First-principles data

[MACE-MPA-0 (machine-learned potential)] In2MnZnF6 (No. 225), +1% (110) biaxial strain: energy relative to the unstrained structure = 1.011 meV per atom, avg. in-plane stress (+ = tension) = 1.024 GPa
[DFT (PBEsol)] CdIn2SiO6 (No. 146), +2.25% biaxial strain parallel to (0001), zero out-of-plane strain: energy relative to the unstrained structure = 15.99 meV per atom, avg. in-plane stress (+ = tension) = 9.434 GPa
[r²SCAN+D3(BJ)-ATM] In5GaAs3PSb2 (No. 1), +1.2% (010) biaxial strain: energy relative to the unstrained structure = 2.002 meV per atom, avg. in-plane stress (+ = tension) = 0.871 GPa
[PET-OMat-S+D3(BJ) (machine-learned potential)] Ba3B2Ti3O12 (P-62m), -0.8% biaxial strain in the (0001) plane: energy relative to the unstrained structure = 1.424 meV per atom, avg. in-plane stress (+ = tension) = -2.211 GPa
[PET-OMAD-S (machine-learned potential)] In3GaAlSb5 (R3m), +4.5% shear strain between [0001] and [1-100]: energy relative to the unstrained structure = 3.827 meV per atom, τ = 0.821 GPa
[DFT (PBEsol)] scheelite LuNbO4 (I41/a), +1% biaxial strain in the (001) plane, other dimensions held: energy relative to the unstrained structure = 2.922 meV per atom, avg. in-plane stress (+ = tension) = 3.886 GPa
[vdW-DF2] CaV2O6 (No. 12), uniaxial strain ∥ [001]: -0.5%: energy relative to the unstrained structure = 0.112 meV per atom, axial stress under uniaxial loading (tensile positive) = -0.265 GPa
[PET-OMAD-S (machine-learned potential)] Mg2ZnO3 (P-6m2), +2% biaxial strain in the (0001) plane, other dimensions held: energy relative to the unstrained structure = 8.161 meV per atom, avg. in-plane stress (+ = tension) = 5.560 GPa